Simulation summary

Formula, Symmetry, Theory, Result
CaFe3Si2, No. 194, DFT (r2SCAN), interband ε2 at 0.5 eV 43; interband ε2 at 0.75 eV 19; interband ε2 at 1 eV 19; interband ε2 at 1.25 eV 20; interband ε2 at 1.5 eV 17; interband ε2 at 2 eV 11
HfI3, No. 193, hybrid DFT (HSE06), calculated band gap including spin-orbit coupling 0.00 eV
KGaGe2F8, P-1, r2SCAN+rVV10 shifted to the HSE06 gap, "n (λ = 589 nm, E at 32° to b) 1.57; index of refraction at 36° to the a-axis for a wavelength of 589 nm 1.61; principal index of refraction at λ = 589 nm with vibration direction 8° from c 1.69"
Mg2Pd5Pt, No. 55, DFT (r2SCAN), average Bader volume of Mg 5.3 Å^3; average Bader volume of Pd 18.1 Å^3; average Bader volume of Pt 20.5 Å^3
CrCuAl2, P4/mmm, DFT (r2SCAN), volume 13.6 Å^3/atom
C12H13NO2, No. 4, r2SCAN+rVV10 shifted to the HSE06 gap, threshold energy for direct absorption of 1 per micrometer 5.33 eV; calculated onset energy in excess of the band gap Eg 0.02 eV; threshold energy for direct absorption of 10 per micrometer 5.70 eV; optical absorption coefficient for vertical transitions at a wavelength of 589 nm 0.00 per μm; maximum theoretical PV efficiency for a 0.5-micrometer-thick absorber (direct absorption only) 0.0 %
CrLi5O4, No. 10, r2SCAN + spin-orbit coupling, MCA constant 0.060 MJ/m³; magneto-crystalline anisotropy energy E_MCA 0.030 meV per magnetic atom
GaLaPd, No. 189, DFT (r2SCAN), modulus of the gallium nuclear quadrupole coupling e²Qq/h 16.8 MHz; maximum gallium nuclear quadrupole resonance (NQR) frequency 8.39 MHz